When CuTa2C (P63/mmc) is calculated with DFT-PBEsol, the formation energy is -0.29 eV atom⁻¹.
We ran DFT-r2SCAN on AgVO3 (Fmmm) and found that its formation energy is -1.76 eV atom⁻¹.
We ran DFT-r2SCAN on Cd3Te2S (P31m) and found that its formation energy is -0.62 eV atom⁻¹.
When BeB4 (Immm) (NM calculation) is calculated with DFT-r2SCAN, the formation energy is 0.26 eV atom⁻¹. In the lab, BeB4 (phase not stated) shows a formation enthalpy of -20.8 kcal/mol (298 K).
We ran DFT-r2SCAN on Mn5N3 (I4/mmm) and found that its formation energy is -0.54 eV atom⁻¹.
When RbB4N4 (P-6m2) is calculated with r2SCAN+rVV10, the formation energy is -1.21 eV atom⁻¹.
We ran r2SCAN+rVV10 on GeMo2O6 (P42/mnm) and found that its formation energy is -2.04 eV atom⁻¹.
We ran DFT-r2SCAN on BaRb6Si8O20 (P4/mbm) and found that its formation energy is -2.77 eV atom⁻¹.
When NaAlSi6O(CN2)4N6 (P21) is calculated with DFT-r2SCAN, the formation energy is -0.91 eV atom⁻¹.
When OsWTa8Sb2 (Pmm2) is calculated with r2SCAN+rVV10, the formation energy is -0.16 eV atom⁻¹.
When CdTe2 (Pbca) is calculated with r2SCAN+rVV10, the formation energy is -0.28 eV atom⁻¹.
We ran DFT-r2SCAN on Be3B8O6N6 (Pmm2) and found that its formation energy is -1.98 eV atom⁻¹.
When WFe3O6 (P1) is calculated with r2SCAN+U, the formation energy is -1.77 eV atom⁻¹.
When SnIr2LiGe2 (P63/mmc) is calculated with DFT-PBEsol, the formation energy is -0.38 eV atom⁻¹.
We ran r2SCAN+rVV10 on Al7Sn2GeSiSb7 (P3m1) and found that its formation energy is -0.15 eV atom⁻¹.
When Sr2CuTaO6 (I4/m) is calculated with r2SCAN+U, the formation energy is -2.69 eV atom⁻¹.